compound & system & theory & remark & result \\
\hline
bare Ru(0001) & ordered monolayer of the sulfonic acid C18H38O3S (R-SO3H → RSO3* + ½ H2, R = octadecyl), 4.54 molecules per nm², 2 per cell & BEEF-vdW on rev-vdW-DF2 geometries & not checked against measurements & reaction energy per molecule (from the uncoated surface and the gas, negative if favourable) -2.34 eV; work function of the uncoated surface 5.23 eV \\
bare α-Al2O3(0001) & ordered monolayer of the phosphonic acid C6H6F9O3P (R-PO(OH)2 → RPO3H* + H*, R = 1H,1H,2H,2H-perfluorohexyl, H* on a surface anion), 2.04 molecules per nm², 2 per cell & BEEF-vdW on rev-vdW-DF2 geometries & not checked against measurements; protons moved, so the layer isn't quite the equation's product; includes a rearrangement of the surface & reaction energy per molecule (from the uncoated surface and the gas, negative if favourable) -4.35 eV \\
bare (110)-oriented molybdenum surface & ordered monolayer of the thiol C10H5F17S (R-SH → RS* + ½ H2, R = 1H,1H,2H,2H-perfluorodecyl), molecular coverage 3.58 nm⁻², 1 per periodic cell & BEEF-vdW on rev-vdW-DF2 geometries & not checked against measurements & reaction energy per molecule (from the uncoated surface and the gas, negative if favourable) -2.93 eV; work function of the uncoated surface 4.79 eV \\
unfunctionalized TiN(100) & ordered monolayer of the phosphonic acid C4H11O3P (R-PO(OH)2 → RPO3H* + ½ H2, R = butyl), molecular coverage 3.2 nm⁻², 2 per periodic cell & optB88-vdW on rev-vdW-DF2 geometries & not checked against measurements & reaction energy per molecule (from the uncoated surface and the gas, negative if favourable) -3.63 eV \\
unfunctionalized Cu2O(111) & ordered monolayer of the thiol C10H5F17S (R-SH → RS* + H*, R = 1H,1H,2H,2H-perfluorodecyl, H* on a surface anion), molecular coverage 2.15 nm⁻², 2 per periodic cell & rev-vdW-DF2 & not checked against measurements; a non-stoichiometric surface may be more stable; includes a rearrangement of the surface & reaction energy per molecule (from the uncoated surface and the gas, negative if favourable) -2.65 eV; reaction energy per area (from the uncoated surface and the gas, negative if favourable) -5.7 eV/nm² \\
bare (0001)-oriented cobalt surface & ordered monolayer of the amine C8H19N (R-NH2 → RNH2*, R = octyl), molecular coverage 5.44 nm⁻², 2 per periodic cell & r2SCAN+rVV10 on rev-vdW-DF2 geometries & not checked against measurements & reaction energy per molecule (from the uncoated surface and the gas, negative if favourable) -1.33 eV; work function of the uncoated surface 5.13 eV \\
H/Si(111) (1 ML, on-top sites) & ordered monolayer of the alkene C14H25F3 (Si-H* + R-CH=CH2 → Si-CH2CH2R*, R = 12,12,12-trifluorododecyl), molecular coverage 3.91 nm⁻², 2 per periodic cell & r2SCAN+rVV10 on rev-vdW-DF2 geometries & not checked against measurements & reaction energy per molecule (from the uncoated surface and the gas, negative if favourable) -2.45 eV \\
bare (111)-oriented silver surface & ordered monolayer of the thiol C11H24S (R-SH → RS* + ½ H2, R = undecyl), molecular coverage 4.63 nm⁻², 1 per periodic cell & r2SCAN+rVV10 on rev-vdW-DF2 geometries & not checked against measurements; without the metal adatoms that real thiolates bind & reaction energy per molecule (from the uncoated surface and the gas, negative if favourable) -1.73 eV \\